Simulation summary

Within r²SCAN, cleavage on the (10-11) plane of Hf (P63/mmc) (cut between atomic planes 2.02 Å apart) (remark: r2SCAN probably overstates the clean faces' magnetism) is found to have a cleavage stress σ at an opening of 1.4 Å (unrelaxed) of 15.5 GPa, a cleavage stress σ at an opening of 1.9 Å (unrelaxed) of 11.5 GPa, a cleavage stress σ at an opening of 2.6 Å (unrelaxed) of 6.58 GPa and a cleavage stress σ at an opening of 3.6 Å (unrelaxed) of 2.31 GPa.
Within r²SCAN, (100) cleavage with O occupying interstitial sites on the fracture plane in Cu (Fm-3m) (Γ_O = 3.92 nm⁻² (1 per 4 primitive 2D cells), cell charge q = 0, cleaved between atomic planes spaced by 1.79 Å) is found to have a cleavage stress σ at an opening of 0.25 Å (unrelaxed) of 14.0 GPa, a cleavage stress σ at an opening of 0.45 Å (unrelaxed) of 17.0 GPa, a cleavage stress σ at an opening of 0.5 Å (unrelaxed) of 17.1 GPa, a cleavage stress σ at an opening of 0.65 Å (unrelaxed) of 16.4 GPa, a cleavage stress σ at an opening of 0.9 Å (unrelaxed) of 13.7 GPa and a cleavage stress σ at an opening of 1.4 Å (unrelaxed) of 8.48 GPa.
Within r²SCAN, cleavage along a (100) plane doped with Cr at Mo sites in Mo (Im-3m) (Γ_Cr = 2.52 nm⁻² (1 per 4 primitive 2D cells), cell charge q = 0, cleaved between atomic planes spaced by 1.58 Å) (remark: r2SCAN probably overstates the clean faces' magnetism) is found to have a cleavage stress σ at an opening of 0.25 Å (unrelaxed) of 28.9 GPa, a cleavage stress σ at an opening of 0.45 Å (unrelaxed) of 38.0 GPa, a cleavage stress σ at an opening of 0.65 Å (unrelaxed) of 40.3 GPa, a cleavage stress σ at an opening of 0.9 Å (unrelaxed) of 37.5 GPa and a cleavage stress σ at an opening of 1.4 Å (unrelaxed) of 26.2 GPa.